Within HISS, near-interface W_Si in the SiO<sub>2</sub>/Si<sub>3</sub>N<sub>4</sub> system (distance to interface 2 = 1.2 Å, in a-SiO<sub>2</sub>, nearest neighbors 1 × N, 3 × O) (remark: one site in one model; the same calculation in HSE06 missed its lab check) is found to have a Fermi level above the amorphous Si<sub>3</sub>N<sub>4</sub> VBM at which charge states +1 and 0 have equal formation energy of 2.04 eV.